transition-state theory on r2SCAN+rVV10 (no better than guessing on published processes) gives the initial uptake of (cyclopentadienyl)trimethoxohafnium with no inhibitor on Cu2O(100) with 5.6 bridging OH per nm² (a model of copper's native oxide) versus amorphous SiO2 with 4.1 OH per nm² (precursor at 10 Pa) (remark: this method missed its lab check on sticking probabilities; first steps on ideal surfaces, not a film's selectivity; one patch of a glass that a learned potential made; the slab has a lower form; this approach missed its lab check on selectivity) a log₁₀(r(oxidised Cu)/r(SiO2)), T = 150 °C of 0.0, a log₁₀(r(oxidised Cu)/r(SiO2)), T = 250 °C of 0.0 and a log₁₀(r(oxidised Cu)/r(SiO2)), T = 350 °C of 0.5. DFT-r2SCAN gives the complex formed by a Si vacancy and H in an interstitial position (V_Si–H_i) in alpha-quartz silicon(IV) oxide [P3221, No. 154] (charge -1, C1 symmetry, atom: the defect's O, with 1 O and 1 Si as neighbours) (remark: may depend on the cell's size and k-points) a highest single-atom vibrational wavenumber with all other atoms frozen of 746 cm^-1, an Einstein-oscillator wavenumber ν̃_E for one atom vibrating along its second-stiffest axis in an otherwise rigid lattice of 477 cm^-1 and an Einstein wavenumber along the softest principal axis (all other atoms fixed) of 206 cm^-1. PBE0-D3(BJ)/SMD//B3LYP-D4 gives the aqueous Si(OH)3-F + H2O reaction (Si–F cleavage assisted by H3PO4) (3 further explicit waters, etchant at 1 mol/L, associative path) (remark: this method missed its lab check; in ωB97M-V/SMD it lies below a neighboring minimum, so is no barrier from that side) a TS2 free energy referenced to the free reactants (H-transfer step, T = 25 °C) of 47.7 kJ mol⁻¹. DFT-r2SCAN predicts that interstitial O atom in a symmetric W(110)/amorphous Al2O3/W(110) structure (2.2 Å from the electrode's outer plane at interface 1, 8.8×10¹³ per cm²) (remark: one site in one model; unstable Bader basins) has a number of electrons donated to the metal gate by the defect, Bader partitioning of -1.26 and a net Bader charge of the O atom of -1.62 e. r2SCAN ΔSCF on r2SCAN+rVV10 geometries gives an F atom (bonded to C; one of 4 alike) of intact adsorbed hexafluorobutadiene on bare TiN(100) (coverage 0.86 per nm²) (remark: its lab check passed, but had no case like this; partly dissociated, with a bond stretched by over 18%; at best metastable, as a reacted form is lower) a binding energy of the F 1s photoemission line (zero at the Fermi level, calibrated using one measured line) of 686.89 eV. RPBE gives Al impurity at the Σ7 (321)[-111] symmetric tilt grain boundary of face-centered cubic Rh (one solute atom per 0.81 nm²) (remark: only its sign in r2SCAN was checked against measurements) an effect of solute on work of separation, per solute atom, Rice-Wang (positive = cohesion-enhancing, negative = embrittling), ground-state solute site on either fracture surface of -0.13 eV. transition-state theory on rev-vdW-DF2//r2SCAN+rVV10 predicts that the reaction HfCp(OMe)3 → C8H13HfO3* + H* (by C-H scission; HfCp(OMe)3 = (cyclopentadienyl)trimethoxohafnium) at a full inhibitor layer of (dimethylamino)trimethylsilane (bound by SiMe3(NMe2) → SiC5H14N* + ½ H2; 1.9 per nm²), less one molecule per cell, on bare ruthenium(0001) (1.57 nm² cell, gas at 10 Pa) (remark: not checked against measurements; an unconfirmed saddle; with estimated vibrations) has a kB T² d ln k/dT for the reaction from the adsorbed state at 250 °C of 0.49 eV, a log10(k/s⁻¹) from the adsorbed state at 250 °C of 8.4, a log10(k_rev/s⁻¹) at 250 °C of 5.7 and a log10 of the reactive sticking coefficient at 250 °C of 0.0. DFT-PBEsol predicts that wurtzite GaN with Sb on 25% of the cation sites (stress-free, one quasi-random Ga36Sb12N48 cell, single domain) (remark: not checked against measurements; the gap is narrow, which makes responses unsure) has a C11 of 218 GPa, a C12 of 103 GPa, a C13 of 99 GPa, a C33 of 260 GPa and a C44 of 67 GPa.